Simulation summary

Au1 Cu3 (Pmmm) by PET-OMat-S (machine-learned potential) -> lowest optical phonon frequency at Γ (imaginary shown as negative) 89.46 cm-1
BaMgF4 (Cmc21), (010) surface, 7.3 Å film by DFT-r2SCAN -> ionization potential 8.7 eV
Cu1 Pt2 Zn1 (I4/mmm), (100) slab, 9.9 Å film by DFT (LDA) -> work function 5.3 eV
Fr1 Li3 Na2 P2 (R-3m) by DFT-PBEsol -> enthalpy of formation -0.4 eV per atom